Simulation summary

hexagonal TiCaGe3 (P63/mmc) by r2SCAN => modulus of rigidity (G) 43.1 GPa, modulus of elasticity 110 GPa, ν 0.28, crystal density 5.08 g/cm^3, bulk modulus 80.8 GPa, universal elastic anisotropy index 0.07
CuFeCr4S8 (F-43m) by r2SCAN => modulus of rigidity (G) 46.1 GPa, modulus of elasticity 119 GPa, ν 0.29, crystal density 3.99 g/cm^3, bulk modulus 94.9 GPa, universal elastic anisotropy index 0.05
V2O3F3 (Cm) by r²SCAN+U+rVV10 => modulus of rigidity (G) 38.6 GPa, modulus of elasticity 95.5 GPa, ν 0.24, crystal density 3.73 g/cm^3, bulk modulus 37.6 GPa, universal elastic anisotropy index 6.1
cubic ScMnSr2O6 (Fm-3m) by r²SCAN+U => modulus of rigidity (G) 95.2 GPa, modulus of elasticity 239 GPa, ν 0.26, crystal density 5.04 g/cm^3, bulk modulus 163 GPa, universal elastic anisotropy index 0.20
cubic Al18Ti2Mg3 (Fd-3m) by r2SCAN => modulus of rigidity (G) 55.7 GPa, modulus of elasticity 138 GPa, ν 0.24, crystal density 2.76 g/cm^3, bulk modulus 86.8 GPa, universal elastic anisotropy index 0.03
CaNi5Cu7 (Imm2) by r2SCAN => modulus of rigidity (G) 61.2 GPa, modulus of elasticity 161 GPa, ν 0.32, crystal density 8.03 g/cm^3, bulk modulus 145 GPa, universal elastic anisotropy index 0.57
monoclinic Sc3LaSe6 (P21/m) by r2SCAN => modulus of rigidity (G) 32.4 GPa, modulus of elasticity 83.7 GPa, ν 0.29, crystal density 5.11 g/cm^3, bulk modulus 66.0 GPa, universal elastic anisotropy index 0.43
HfTiAl (P63/mmc) by r2SCAN => modulus of rigidity (G) 77.6 GPa, modulus of elasticity 191 GPa, ν 0.23, crystal density 7.75 g/cm^3, bulk modulus 119 GPa, universal elastic anisotropy index 0.08
orthorhombic NH4HF2 (Pmna) by r²SCAN+rVV10 => modulus of rigidity (G) 11.4 GPa, modulus of elasticity 30.2 GPa, ν 0.33, crystal density 1.61 g/cm^3, bulk modulus 28.4 GPa, universal elastic anisotropy index 0.41; vs experimental value: density = 1.5 g/cm³ (solid, 298 K)
monoclinic Zr5O2N5 (C2/m) by r2SCAN => modulus of rigidity (G) 128 GPa, modulus of elasticity 326 GPa, ν 0.27, crystal density 6.45 g/cm^3, bulk modulus 237 GPa, universal elastic anisotropy index 0.78
Zr3PdAu2Al3 (P-62m) by r2SCAN => modulus of rigidity (G) 72.5 GPa, modulus of elasticity 187 GPa, ν 0.29, crystal density 8.66 g/cm^3, bulk modulus 147 GPa, universal elastic anisotropy index 0.31
monoclinic ordered FeTe1.5S0.5 (Pm) by r2SCAN => modulus of rigidity (G) 25.1 GPa, modulus of elasticity 62.7 GPa, ν 0.25, crystal density 6.23 g/cm^3, bulk modulus 37.7 GPa, universal elastic anisotropy index 1.0
YZrSe3 (C2) by r²SCAN+rVV10 => modulus of rigidity (G) 35.6 GPa, modulus of elasticity 88.0 GPa, ν 0.24, crystal density 5.42 g/cm^3, bulk modulus 55.2 GPa, universal elastic anisotropy index 0.65
Ba3Te2 (R-3m) by r²SCAN+rVV10 => modulus of rigidity (G) 9.7 GPa, modulus of elasticity 25.1 GPa, ν 0.30, crystal density 4.39 g/cm^3, bulk modulus 20.6 GPa, universal elastic anisotropy index 0.68
NiRhIr2 (Pmm2) by r2SCAN => modulus of rigidity (G) 166 GPa, modulus of elasticity 422 GPa, ν 0.27, crystal density 17.1 g/cm^3, bulk modulus 303 GPa, universal elastic anisotropy index 0.49
orthorhombic In4PtIrBa2 (Amm2) by r2SCAN => modulus of rigidity (G) 26.7 GPa, modulus of elasticity 68.2 GPa, ν 0.28, crystal density 8.74 g/cm^3, bulk modulus 46.3 GPa, universal elastic anisotropy index 0.99
hexagonal ordered Mg0.9375Zn0.0625 (P-6m2) by r2SCAN => modulus of rigidity (G) 23.7 GPa, modulus of elasticity 59.6 GPa, ν 0.26, crystal density 2.04 g/cm^3, bulk modulus 40.9 GPa, universal elastic anisotropy index 0.10
monoclinic sulfur(VI) fluoride by r²SCAN+rVV10 => modulus of rigidity (G) 7.2 GPa, modulus of elasticity 18.3 GPa, ν 0.26, crystal density 2.93 g/cm^3, bulk modulus 12.8 GPa, universal elastic anisotropy index 0.81; vs experimental value: SF6 (phase not stated): density = 2.863 g/cm³ (77.95 K), bulk modulus = 2.62 GPa
hexagonal Ta3PbS6 (P63/mcm) by r2SCAN => modulus of rigidity (G) 44.9 GPa, modulus of elasticity 112 GPa, ν 0.24, crystal density 7.17 g/cm^3, bulk modulus 69.1 GPa, universal elastic anisotropy index 0.92
monoclinic Ce2Br5 (P21/m) by r²SCAN+U => modulus of rigidity (G) 13.3 GPa, modulus of elasticity 33.1 GPa, ν 0.24, crystal density 4.91 g/cm^3, bulk modulus 19.7 GPa, universal elastic anisotropy index 0.76
trigonal Ga6Zr10N (P-31m) by r2SCAN => modulus of rigidity (G) 60.9 GPa, modulus of elasticity 157 GPa, ν 0.28, crystal density 6.91 g/cm^3, bulk modulus 118 GPa, universal elastic anisotropy index 0.41
hexagonal GaAuHf4N2 (P-6m2) by r2SCAN => modulus of rigidity (G) 101 GPa, modulus of elasticity 255 GPa, ν 0.26, crystal density 13.4 g/cm^3, bulk modulus 179 GPa, universal elastic anisotropy index 0.02
orthorhombic HgTlCl3 (Pnma) by r²SCAN+rVV10 => modulus of rigidity (G) 8.8 GPa, modulus of elasticity 23.0 GPa, ν 0.31, crystal density 6.34 g/cm^3, bulk modulus 19.1 GPa, universal elastic anisotropy index 1.6
triclinic VNb2Se6 (P-1) by r²SCAN+rVV10 => modulus of rigidity (G) 18.9 GPa, modulus of elasticity 46.9 GPa, ν 0.24, crystal density 5.75 g/cm^3, bulk modulus 27.9 GPa, universal elastic anisotropy index 4.9
tetragonal Y4AsTe3 (I4/mmm) by r²SCAN+rVV10 => modulus of rigidity (G) 35.2 GPa, modulus of elasticity 90.4 GPa, ν 0.28, crystal density 6.05 g/cm^3, bulk modulus 69.5 GPa, universal elastic anisotropy index 2.4
rhombohedral Al4PtRu3 (R-3m) by r2SCAN => modulus of rigidity (G) 132 GPa, modulus of elasticity 330 GPa, ν 0.25, crystal density 9.41 g/cm^3, bulk modulus 222 GPa, universal elastic anisotropy index 0.00
tetragonal ZnRh4Zr5 (P4/mmm) by r2SCAN => modulus of rigidity (G) 39.3 GPa, modulus of elasticity 109 GPa, ν 0.39, crystal density 8.71 g/cm^3, bulk modulus 159 GPa, universal elastic anisotropy index 0.18
La4SbAs2 (Cmcm) by r²SCAN+rVV10 => modulus of rigidity (G) 25.9 GPa, modulus of elasticity 67.5 GPa, ν 0.30, crystal density 6.05 g/cm^3, bulk modulus 56.6 GPa, universal elastic anisotropy index 0.80
rhombohedral Ni3Hf (R-3m) by r2SCAN => modulus of rigidity (G) 91.9 GPa, modulus of elasticity 239 GPa, ν 0.30, crystal density 11.7 g/cm^3, bulk modulus 201 GPa, universal elastic anisotropy index 0.12
ScTa2Fe3 (P4/mmm) by r2SCAN => modulus of rigidity (G) 79.8 GPa, modulus of elasticity 205 GPa, ν 0.29, crystal density 10.8 g/cm^3, bulk modulus 159 GPa, universal elastic anisotropy index 0.33
orthorhombic GaInMgSc (Pmmm) by r2SCAN => modulus of rigidity (G) 51.9 GPa, modulus of elasticity 124 GPa, ν 0.20, crystal density 5.29 g/cm^3, bulk modulus 68.3 GPa, universal elastic anisotropy index 0.08
orthorhombic PdCr3B3 (Cmcm) by r2SCAN => modulus of rigidity (G) 126 GPa, modulus of elasticity 302 GPa, ν 0.20, crystal density 6.96 g/cm^3, bulk modulus 168 GPa, universal elastic anisotropy index 0.76